Calculated properties

PET-MAD-S 1.6 (machine-learned potential) gives cubic PdBiAs [No. 198] a K0 of 90 GPa.

SevenNet-0 (machine-learned potential) predicts that monoclinic CaLaAl₂Si₂ [No. 12] has a K0 of 52 GPa.

MACE-MPA-0+D3(BJ) (machine-learned potential) gives monoclinic Mg₂Cd₃S₂Se₃ [No. 8] a K0 of 50 GPa.

SevenNet-l3i5 (machine-learned potential) predicts that Ru3PtGa4 [R-3m] has a K0 of 195 GPa.